Relaxed structures from a DFT study of interstitial O near the interface of amorphous ZrO2 on amorphous Al2O3

They can include metastable forms and reference structures, such as a clean host or a free molecule. Learned potentials proposed many of the starting structures, and made any amorphous part.

A periodic cell (Al52O159Zr40, charge -2), relaxed in r2SCAN:
251
Lattice="11 0 0 0 11 0 0 0 23.5601" pbc="T T T"
Al 3.3 7.149 0.114
O 0.731 4.512 0.176
Zr 0.049 6.564 0.199
Zr 4.651 2.237 0.417
Zr 1.13 9.477 0.421
O 9.612 3.101 0.527
O 7.168 7.278 0.494
O 2.348 0.151 0.62
O 3.748 5.416 0.561
Zr 8.145 1.786 0.815
O 8.882 10.899 0.949
O 10.16 8.29 1.098
Zr 8.097 8.942 1.063
Zr 4.536 9.984 1.088
O 1.723 7.546 1.285
O 4.435 7.782 1.429
O 7.428 4.99 1.611
O 0.879 1.946 1.674
O 6.418 9.914 1.771
Zr 5.331 5.774 1.937
O 4.396 1.061 2.006
O 5.011 3.648 1.984
O 10.24 5.864 2.147
Zr 0.052 3.812 2.203
O 0.822 9.786 2.45
O 7.038 1.534 2.555
O 3.39 9.878 2.746
Zr 2.118 0.603 2.8
Zr 10.654 8.011 3.135
O 8.522 8.976 3.116
O 1.608 4.314 3.186
Zr 2.982 7.94 3.31
Zr 8.287 5.317 3.432
O 3.921 6.148 3.395
O 6.644 6.692 3.393
Zr 5.207 2.387 3.583
O 9.504 3.592 3.573
Zr 7.356 10.73 3.636
O 1.282 7.019 3.97
O 9.132 0.694 4.083
O 3.309 1.633 4.123
O 6.921 3.856 4.179
O 9.375 6.939 4.415
O 1.015 0.776 4.496
O 5.99 9.455 4.459
O 4.381 3.917 4.648
Zr 2.642 5.046 4.756
Zr 7.451 7.898 4.913
O 6.548 1.303 5.048
Zr 8.384 2.438 4.963
O 10.867 8.923 5.023
O 3.4 8.402 5.209
Zr 10.424 10.843 5.497
O 8.361 9.772 5.583
O 7.542 5.891 5.662
O 1.814 3.493 5.808
Zr 2.367 1.494 6.029
Zr 5.804 4.712 5.975
O 9.962 1.835 6.246
Zr 10.86 7.137 6.228
Zr 4.76 9.478 6.215
O 4.164 0.443 6.266
O 10.234 5.164 6.335
O 4.207 5.94 6.393
O 1.626 5.982 6.38
O 7.725 3.355 6.658
O 6.51 8.265 6.674
O 1.311 10.951 6.827
O 4.752 3.216 7.121
Zr 5.743 1.427 7.532
Zr 0.835 4.279 7.529
Zr 8.479 5.136 7.521
O 1.151 8.175 7.455
O 9.932 10.409 7.538
O 9.229 7.436 7.566
Zr 7.823 9.663 7.582
O 7.78 0.79 7.755
Zr 2.986 6.987 7.763
O 6.433 5.133 7.907
O 5.859 10.343 7.906
O 1.583 2.356 8.007
O 3.806 8.849 8.002
Zr 9.548 1.579 8.254
O 9.951 3.653 8.398
Zr 0.749 9.873 8.449
O 2.558 5.008 8.627
O 4.018 0.944 8.834
O 0.223 5.964 8.837
Zr 4.812 4.326 8.958
O 6.107 2.551 9.174
O 4.566 6.335 9.289
O 8.447 9.274 9.479
O 10.958 0.699 9.554
O 8.54 5.567 9.556
Zr 4.369 10.105 9.714
Zr 2.251 1.663 9.817
Zr 9.518 7.396 9.815
O 2.424 7.473 9.942
O 2.166 10.418 9.854
O 0.1 8.68 10.095
O 8.946 2.185 10.164
O 3.582 3.128 10.18
O 5.808 8.638 10.285
Zr 1.562 5.733 10.383
O 0.882 3.735 10.548
O 6.001 0.137 10.57
Zr 9.577 4.067 10.593
Zr 5.336 2.061 10.977
O 5.608 4.228 10.992
Zr 4.535 7.196 11.057
O 10.575 6.061 11.239
Zr 7.345 9.69 11.164
O 3.682 0.957 11.443
Zr 10.176 0.942 11.49
O 3.636 9.041 11.501
O 8.498 7.861 11.563
Zr 1.551 9.061 11.583
O 1.293 1.488 11.775
O 8.259 0.383 11.973
O 3.096 6.063 12.085
O 8.271 4.502 12.172
O 6.2 6.604 12.235
O 10.245 2.839 12.273
Al 0.975 3.262 12.299
Al 6.55 4.867 12.25
O 10.948 10.168 12.309
O 6.341 2.144 12.846
Al 2.71 1.169 12.923
Al 10.745 6.323 12.977
O 1.089 7.518 12.987
Al 7.584 7.411 13.078
O 0.738 4.843 13.222
O 7.014 9.152 13.16
O 2.075 10.45 13.431
Al 8.042 1.391 13.481
O 2.29 2.934 13.498
O 9.093 6.375 13.752
Al 2.717 6.623 13.756
O 9.797 0.8 13.859
O 4.144 0.701 13.968
O 6.61 4.655 14.029
Al 8.387 4.589 14.128
Al 0.285 10.71 14.073
O 3.502 8.204 14.182
Al 5.569 1.595 14.353
O 8.606 2.855 14.436
Al 3.54 10.015 14.469
O 4.365 5.885 14.6
O 6.973 0.523 14.685
Al 1.543 4.098 14.817
Al 6.838 9.743 14.819
O 6.757 7.355 14.901
O 0.857 1.233 15.052
Al 10.201 2.161 15.055
O 1.946 5.859 15.243
Al 4.894 7.553 15.157
Al 5.389 4.654 15.277
O 5.167 9.517 15.424
O 10.792 9.68 15.429
O 5.211 2.866 15.55
O 10.824 3.863 15.462
O 8.207 9.224 15.823
O 8.423 5.223 15.964
O 2.974 10.725 16.004
Al 8.188 7.345 16.055
Al 2.177 1.325 16.219
O 2.375 3.192 16.16
O 9.964 7.116 16.397
O 9.628 1.257 16.481
Al 10.232 5.204 16.605
Al 9.313 10.453 16.55
Al 0.034 8.494 16.728
O 4.299 7.367 16.828
O 5.831 4.928 17.04
Al 2.253 6.278 16.981
Al 4.314 10.304 17.181
Al 5.479 2.425 17.305
O 5.237 0.757 17.412
O 1.606 7.942 17.364
O 7.224 2.87 17.523
Al 7.612 4.679 17.482
O 0.703 5.525 17.536
O 7.346 7.183 17.649
Al 8.503 1.69 17.73
O 7.993 0.017 17.785
O 2.447 1.545 17.933
O 10.32 9.739 17.857
Al 2.508 3.389 17.956
Al 5.599 7.631 17.971
O 9.575 4.372 18.097
O 3.168 5.184 18.056
O 5.536 9.357 18.179
O 2.973 10.072 18.434
O 4.386 3.175 18.57
Al 4.876 4.993 18.621
Al 2.107 8.669 18.909
Al 6.891 10.239 18.877
O 1.139 3.558 19.136
Al 0.127 5.068 19.219
O 7.6 5.14 19.214
O 9.143 2.057 19.297
O 5.279 6.601 19.337
Al 8.013 6.97 19.419
Al 2.654 0.515 19.46
Al 10.643 10.393 19.505
O 9.747 6.832 19.645
Al 8.793 3.846 19.748
O 7.7 8.864 19.658
O 0.833 0.643 19.761
O 0.648 8.987 19.865
O 6.671 0.429 20.236
O 1.121 6.237 20.183
O 3.026 7.933 20.192
Al 0.962 2.323 20.398
O 5.309 4.454 20.438
O 2.723 2.018 20.464
Al 3.956 3.224 20.584
Al 10.993 7.543 20.628
Al 8.25 1.276 20.68
O 10.223 4.233 20.743
O 9.437 10.82 20.685
O 3.72 10.651 20.785
O 7.754 3.048 20.947
Al 2.689 6.318 21.029
O 7.254 6.975 21.116
Al 5.713 6.097 21.16
Al 5.269 0.283 21.436
O 2.964 4.529 21.358
Al 7.265 8.708 21.37
Al 3.955 8.888 21.402
O 5.046 2.231 21.599
O 5.665 9.369 21.646
Al 6.367 3.471 21.84
O 4.324 6.958 21.94
O 0.448 2.44 22.114
O 0.06 8.033 22.329
O 8.375 1.132 22.435
Al 10.336 3.863 22.573
O 6.403 5.091 22.566
O 8.396 9.268 22.562
Al 9.43 10.726 22.55
O 1.958 6.352 22.68
O 9.416 5.501 22.966
O 0.134 10.972 23.026
Al 2.488 4.549 23.133
O 3.127 8.935 23.066
O 5.114 0.334 23.223
O 2.768 2.774 23.444
Al 1.27 1.516 23.497
O 6.58 2.735 23.503
Al 7.744 5.706 23.546

A periodic cell (Al52O159Zr40, charge -2), relaxed in r2SCAN:
251
Lattice="11 0 0 0 11 0 0 0 23.5601" pbc="T T T"
O 0.721 4.502 0.134
Al 3.297 7.15 0.098
Zr 0.048 6.553 0.19
Zr 4.643 2.249 0.419
Zr 1.128 9.472 0.371
O 9.595 3.096 0.501
O 7.124 7.26 0.507
O 2.345 0.146 0.585
O 3.752 5.42 0.552
Zr 8.131 1.776 0.833
O 8.861 10.89 0.971
O 10.124 8.273 1.084
Zr 8.06 8.934 1.087
Zr 4.517 9.999 1.076
O 1.73 7.569 1.237
O 4.425 7.79 1.423
O 0.855 1.937 1.64
O 7.425 4.983 1.601
O 6.389 9.916 1.764
Zr 5.373 5.806 1.903
O 4.366 1.066 1.991
O 5.003 3.655 1.996
O 10.255 5.832 2.086
Zr 10.997 3.805 2.157
O 0.788 9.819 2.391
O 6.991 1.535 2.565
O 3.364 9.879 2.743
Zr 2.074 0.596 2.763
O 1.613 4.305 3.077
Zr 10.665 8.052 3.097
O 8.492 9.013 3.138
Zr 3.013 7.931 3.276
Zr 8.262 5.333 3.437
O 3.952 6.132 3.386
O 6.656 6.718 3.373
O 9.46 3.581 3.524
Zr 5.187 2.381 3.576
Zr 7.337 10.751 3.661
O 1.299 7.07 3.822
O 9.105 0.796 4.094
O 3.288 1.586 4.109
O 6.888 3.859 4.193
O 9.386 6.917 4.311
O 5.912 9.523 4.442
O 0.961 0.773 4.457
Zr 2.611 5.021 4.635
O 4.347 3.87 4.691
Zr 8.37 2.507 5.005
Zr 7.505 7.925 4.975
O 10.786 8.964 4.985
O 6.511 1.378 5.119
O 3.34 8.34 5.247
O 8.221 9.972 5.535
Zr 10.368 10.873 5.486
O 7.48 5.873 5.603
O 1.741 3.449 5.681
Zr 2.317 1.477 5.978
Zr 5.779 4.729 5.958
O 10.053 5.038 6.112
O 1.466 5.958 6.139
Zr 4.703 9.491 6.148
Zr 10.652 7.153 6.203
O 4.128 0.496 6.325
O 9.975 1.914 6.281
O 4.082 5.888 6.359
O 6.328 8.312 6.623
O 7.665 3.405 6.735
O 8.763 7.786 6.798
O 1.278 10.943 6.782
O 4.855 3.28 7.223
Zr 0.658 4.241 7.246
O 1.081 8.172 7.386
Zr 5.774 1.441 7.475
Zr 8.491 5.225 7.536
Zr 2.823 6.966 7.527
Zr 7.784 9.621 7.534
O 9.905 10.417 7.535
O 7.764 0.776 7.767
O 6.4 5.362 7.9
O 5.793 10.355 7.913
O 1.558 2.398 7.952
O 3.717 8.774 7.998
O 10.257 6.425 8.183
Zr 9.521 1.594 8.269
O 9.957 3.711 8.431
Zr 0.747 9.891 8.433
O 1.815 5.404 8.489
O 4.056 1.051 8.939
Zr 5.153 4.285 9.048
O 6.223 2.481 9.228
O 8.4 9.116 9.431
O 10.965 0.717 9.527
O 4.178 6.098 9.516
Zr 4.333 10.068 9.551
O 8.412 5.517 9.662
Zr 2.274 1.814 9.777
O 3.306 3.624 9.838
O 2.206 10.471 9.809
Zr 9.559 7.337 9.93
O 0.076 8.733 10.056
O 8.929 2.168 10.168
O 5.798 8.517 10.192
O 2.281 7.403 10.37
Zr 2.208 5.334 10.472
O 0.86 3.745 10.632
Zr 9.554 4.065 10.625
O 5.916 10.972 10.66
Zr 5.619 1.901 11.085
O 5.634 4.058 11.099
Zr 4.497 7.304 11.137
O 10.625 6.029 11.158
Zr 7.352 9.578 11.159
Zr 10.205 0.865 11.472
O 3.723 1.562 11.485
O 3.681 9.169 11.465
Zr 1.57 8.972 11.564
O 8.507 7.85 11.656
O 1.302 1.457 11.754
O 8.262 0.304 11.953
O 8.264 4.466 12.214
O 3.275 5.899 12.236
O 6.192 6.58 12.246
O 10.197 2.748 12.286
Al 6.543 4.851 12.305
O 10.953 10.113 12.324
Al 0.901 3.203 12.36
Al 2.739 1.223 12.927
O 6.481 2.087 12.93
Al 10.787 6.287 12.917
Al 7.58 7.372 13.135
O 1.142 7.469 13.055
O 6.954 9.114 13.162
O 0.702 4.792 13.25
O 2.114 10.477 13.421
Al 8.118 1.327 13.52
O 2.229 2.904 13.552
O 9.127 6.328 13.746
Al 2.74 6.595 13.812
O 4.239 0.652 13.868
O 9.822 0.746 13.885
O 6.624 4.628 14.071
O 3.57 8.189 14.134
Al 0.321 10.672 14.078
Al 8.414 4.553 14.152
Al 5.632 1.536 14.405
Al 3.582 10.016 14.437
O 8.642 2.818 14.478
O 7.034 0.467 14.733
O 4.387 5.872 14.688
Al 1.532 4.08 14.849
Al 6.859 9.695 14.835
O 6.783 7.335 14.919
O 0.862 1.198 15.089
Al 10.225 2.122 15.097
Al 4.917 7.54 15.188
Al 5.401 4.62 15.317
O 1.957 5.829 15.271
O 5.188 9.495 15.448
O 10.824 9.65 15.442
O 10.835 3.828 15.507
O 5.227 2.825 15.565
O 8.238 9.184 15.827
O 8.431 5.21 15.98
O 3.037 10.757 15.97
Al 8.21 7.312 16.084
Al 2.19 1.317 16.235
O 2.394 3.179 16.179
O 9.979 7.086 16.42
O 9.649 1.222 16.514
Al 10.242 5.184 16.621
Al 9.329 10.423 16.562
Al 0.046 8.466 16.738
O 4.309 7.378 16.855
Al 2.258 6.251 17.006
O 5.848 4.891 17.068
Al 4.338 10.288 17.178
Al 5.494 2.407 17.331
O 5.262 0.739 17.416
O 1.619 7.918 17.368
O 7.24 2.844 17.542
Al 7.634 4.651 17.501
O 0.712 5.502 17.553
O 7.351 7.171 17.667
Al 8.513 1.659 17.751
O 8.005 10.985 17.796
O 2.462 1.532 17.944
O 10.328 9.706 17.87
Al 2.521 3.374 17.973
Al 5.609 7.626 17.999
O 9.575 4.352 18.104
O 3.184 5.168 18.077
O 5.545 9.35 18.204
O 2.976 10.063 18.408
O 4.394 3.154 18.587
Al 4.893 4.975 18.642
Al 2.121 8.66 18.903
Al 6.904 10.224 18.896
O 1.145 3.54 19.142
Al 0.136 5.054 19.234
O 7.61 5.125 19.229
O 9.152 2.04 19.315
O 5.293 6.585 19.353
Al 8.023 6.955 19.436
Al 2.666 0.496 19.459
Al 10.646 10.373 19.516
O 9.756 6.827 19.651
O 7.708 8.847 19.677
O 0.842 0.621 19.756
Al 8.801 3.831 19.758
O 0.668 8.978 19.869
O 6.68 0.427 20.238
O 1.133 6.232 20.179
O 3.047 7.921 20.176
Al 0.97 2.297 20.393
O 5.325 4.437 20.444
O 2.73 1.999 20.472
Al 3.963 3.208 20.59
Al 0.007 7.537 20.629
Al 8.257 1.264 20.699
O 10.229 4.24 20.736
O 9.438 10.803 20.699
O 3.738 10.638 20.764
O 7.779 3.042 20.974
Al 2.703 6.31 21.018
O 7.263 6.957 21.135
Al 5.72 6.082 21.17
O 2.977 4.523 21.348
Al 5.277 0.279 21.436
Al 7.268 8.691 21.387
Al 3.971 8.878 21.389
O 5.057 2.221 21.597
O 5.675 9.366 21.648
Al 6.376 3.459 21.848
O 4.332 6.954 21.936
O 0.434 2.427 22.094
O 0.071 8.045 22.325
O 8.346 1.103 22.453
Al 10.332 3.861 22.553
O 6.397 5.078 22.576
O 8.387 9.249 22.587
Al 9.412 10.709 22.569
O 1.963 6.346 22.663
O 9.409 5.505 22.941
O 3.137 8.937 23.041
O 0.115 10.975 23.017
Al 2.49 4.55 23.124
O 5.107 0.341 23.218
O 2.762 2.773 23.429
Al 1.261 1.513 23.474
O 6.578 2.729 23.513
Al 7.747 5.706 23.538

A periodic cell (Al52O159Zr40, charge -2), relaxed in r2SCAN:
251
Lattice="11 0 0 0 11 0 0 0 23.5601" pbc="T T T"
O 0.726 4.505 0.134
Al 3.298 7.126 0.072
Zr 0.037 6.561 0.151
Zr 4.64 2.243 0.43
Zr 1.138 9.476 0.377
O 2.325 0.164 0.545
O 9.623 3.095 0.516
O 3.739 5.396 0.531
O 7.132 7.242 0.473
Zr 8.147 1.783 0.803
O 10.139 8.302 1.017
Zr 4.527 9.966 1.023
Zr 8.064 8.906 1.051
O 1.688 7.55 1.249
O 4.413 7.747 1.39
O 8.662 10.934 1.374
O 7.444 4.961 1.588
O 0.884 1.955 1.665
O 6.36 9.821 1.707
Zr 5.362 5.765 1.886
O 4.362 1.052 1.984
O 5.015 3.647 1.994
O 10.265 5.872 2.083
Zr 0.047 3.828 2.19
O 0.784 9.826 2.369
O 6.977 1.598 2.513
O 3.337 9.853 2.639
Zr 2.119 0.597 2.765
Zr 10.68 8.058 3.035
O 8.571 8.93 3.076
O 1.626 4.314 3.152
Zr 3.007 7.911 3.229
O 6.669 6.711 3.332
Zr 8.282 5.323 3.42
O 3.967 6.114 3.369
Zr 7.542 10.813 3.463
Zr 5.237 2.353 3.595
O 9.527 3.624 3.584
O 1.286 7.069 3.917
O 9.198 0.797 4.119
O 3.347 1.563 4.12
O 6.956 3.894 4.199
O 6.141 9.528 4.33
O 9.426 6.934 4.356
O 1.042 0.744 4.481
O 4.439 3.867 4.696
Zr 2.724 5.006 4.701
Zr 7.526 7.969 4.822
O 10.888 8.976 4.901
O 6.602 1.35 5.026
Zr 8.409 2.5 5.038
O 3.501 8.501 5.044
O 8.485 9.817 5.544
Zr 10.457 10.838 5.543
O 7.555 5.97 5.632
O 1.894 3.43 5.755
Zr 2.373 1.427 6.002
Zr 5.822 4.783 5.983
Zr 10.901 7.134 6.025
Zr 4.901 9.547 6.029
O 1.614 5.943 6.203
O 4.197 0.499 6.331
O 10.052 1.952 6.274
O 10.232 5.141 6.298
O 4.142 5.901 6.379
O 6.663 8.379 6.587
O 7.732 3.49 6.701
O 1.348 10.899 6.831
O 4.92 3.312 7.222
Zr 0.791 4.209 7.325
O 1.071 8.177 7.257
Zr 8.513 5.266 7.523
Zr 7.889 9.773 7.547
Zr 5.766 1.461 7.589
O 9.394 7.305 7.621
O 4.253 8.582 7.631
O 9.965 10.45 7.57
O 7.837 0.889 7.692
Zr 2.86 7.106 7.664
O 6.431 5.398 7.931
O 5.905 10.403 7.924
O 1.475 2.336 7.985
Zr 9.646 1.633 8.272
O 10.029 3.792 8.466
Zr 0.912 9.851 8.553
O 1.497 5.614 8.65
O 4.082 1.039 8.967
Zr 5.12 4.357 9.056
O 2.547 8.666 9.124
O 6.22 2.533 9.275
Zr 4.23 9.923 9.432
O 4.017 6.176 9.54
O 8.325 9.274 9.487
O 10.969 0.695 9.579
O 3.268 3.666 9.648
O 8.545 5.602 9.565
Zr 2.202 1.819 9.855
Zr 9.436 7.467 9.933
O 2.204 10.748 10.028
O 8.957 2.2 10.126
O 0.029 8.716 10.06
O 5.682 8.481 10.22
Zr 2.196 5.266 10.552
O 0.872 3.679 10.686
Zr 9.546 4.102 10.656
O 5.715 10.948 10.751
O 2.135 7.211 10.979
Zr 5.503 1.898 11.07
O 5.543 4.103 11.081
O 10.514 6.065 11.177
Zr 7.194 9.629 11.17
Zr 4.361 7.32 11.282
Zr 10.136 0.861 11.487
O 3.598 1.807 11.542
O 3.644 9.198 11.535
O 8.394 7.87 11.605
Zr 1.559 9.006 11.595
O 8.162 0.355 11.935
O 1.19 1.447 11.871
O 8.163 4.492 12.173
O 10.108 2.782 12.296
Al 6.434 4.856 12.325
O 6.117 6.593 12.289
O 10.871 10.097 12.333
Al 0.821 3.188 12.429
O 3.339 5.703 12.365
O 6.395 2.115 12.916
Al 10.743 6.324 12.934
Al 2.664 1.241 12.96
Al 7.521 7.378 13.131
O 6.919 9.121 13.178
O 0.637 4.804 13.258
O 1.047 7.496 13.258
O 2.054 10.462 13.442
Al 8.044 1.356 13.504
O 2.152 2.904 13.618
O 9.043 6.346 13.736
O 4.187 0.638 13.827
Al 2.653 6.565 13.824
O 9.756 0.759 13.871
O 6.56 4.615 14.084
Al 8.348 4.566 14.134
O 3.566 8.155 14.1
Al 0.258 10.667 14.06
Al 5.564 1.539 14.383
Al 3.54 10 14.419
O 8.582 2.833 14.472
O 6.968 0.478 14.722
O 4.337 5.853 14.786
Al 6.81 9.702 14.845
Al 1.483 4.074 14.879
O 6.731 7.334 14.932
O 0.799 1.179 15.105
Al 10.165 2.12 15.091
Al 4.875 7.513 15.206
Al 5.357 4.596 15.347
O 1.913 5.795 15.3
O 10.752 9.647 15.415
O 10.786 3.814 15.518
O 5.138 9.498 15.458
O 5.175 2.797 15.587
O 8.183 9.179 15.835
O 8.388 5.203 15.984
O 3.021 10.771 15.959
Al 8.169 7.297 16.074
Al 2.139 1.308 16.238
O 2.344 3.168 16.203
O 9.944 7.07 16.401
O 9.596 1.215 16.506
Al 9.294 10.41 16.537
Al 10.203 5.176 16.619
Al 0.022 8.445 16.678
O 4.272 7.397 16.886
Al 2.224 6.227 17.012
O 5.822 4.871 17.093
Al 4.325 10.273 17.162
Al 5.464 2.384 17.346
O 1.59 7.903 17.334
O 5.245 0.717 17.48
Al 7.608 4.64 17.515
O 7.207 2.83 17.559
O 0.673 5.488 17.562
O 7.33 7.151 17.676
Al 8.479 1.645 17.757
O 10.313 9.682 17.821
O 7.99 10.968 17.809
O 2.439 1.515 17.948
Al 2.494 3.357 17.982
Al 5.59 7.617 18.008
O 9.54 4.341 18.11
O 3.154 5.161 18.099
O 5.526 9.337 18.214
O 2.958 10.047 18.39
O 4.361 3.144 18.602
Al 4.866 4.966 18.65
Al 2.119 8.633 18.863
Al 6.879 10.215 18.901
O 1.12 3.519 19.149
Al 0.109 5.032 19.232
O 9.121 2.036 19.321
O 7.587 5.107 19.254
Al 2.662 0.477 19.447
O 5.284 6.572 19.365
Al 7.997 6.943 19.442
Al 10.669 10.354 19.419
O 9.73 6.816 19.64
O 7.669 8.83 19.693
O 0.834 0.602 19.755
Al 8.781 3.819 19.772
O 0.664 8.96 19.822
O 1.112 6.214 20.166
O 3.033 7.903 20.155
O 6.679 0.405 20.269
Al 0.964 2.276 20.396
O 2.717 1.974 20.477
O 5.314 4.421 20.451
Al 3.944 3.191 20.577
Al 10.995 7.528 20.588
O 9.429 10.767 20.568
Al 8.24 1.258 20.706
O 10.215 4.225 20.743
O 3.734 10.614 20.747
O 7.786 3.015 21.02
Al 2.684 6.295 20.995
Al 5.709 6.067 21.172
O 7.256 6.943 21.156
O 2.956 4.511 21.33
Al 5.254 0.276 21.435
Al 7.242 8.676 21.403
Al 3.954 8.859 21.374
O 5.043 2.205 21.575
O 5.653 9.347 21.685
Al 6.349 3.448 21.836
O 4.316 6.939 21.924
O 0.428 2.407 22.099
O 0.047 8.051 22.275
Al 9.514 10.622 22.326
O 8.453 1.01 22.469
Al 10.333 3.851 22.562
O 6.376 5.059 22.583
O 1.95 6.349 22.645
O 8.394 9.285 22.579
O 9.406 5.492 22.934
O 3.116 8.916 23.026
Al 2.481 4.54 23.106
O 0.06 10.952 23.051
O 5.102 0.348 23.206
O 2.761 2.773 23.422
Al 1.267 1.538 23.492
O 6.575 2.692 23.479
Al 7.743 5.681 23.524
